Computed values

| Formula | Case | Functional | Remark | Depth of the incident particle at 1.3 fs [Å] | Depth of the incident particle at 10 fs [Å] | Depth of the incident particle at 18.7 fs [Å] | Depth of the incident particle at 24.5 fs [Å] | Depth of the incident particle at 41.7 fs [Å] | Depth of the incident particle at 59.7 fs [Å] |
|---|---|---|---|---|---|---|---|---|---|
| amorphous SiO2 with 1.4 free OH groups per nm² | one impact of a neutral 5 eV F atom, incidence ⊥ surface, O 0.34 Å off the incident axis at depth 0.6 Å, Si 1.46 Å off it at depth 1.2 Å, slab T = 0 K, depth from the top host atom (+ below, − above) | r2SCAN molecular dynamics | one trajectory, not a mean; a learned potential made the glass | -2.21 | -1.58 | -0.96 | -0.65 | -0.46 | -0.08 |